Computed values

Formula & Symmetry & System & Functional & Computed lowest direct bandgap [eV] \\
\hline
Sn$_5$Si$_7$ (tin silicide) & P3m1, #156 & +1.6% biaxial strain in the (10-10) plane & HSE06 & 0.292 \\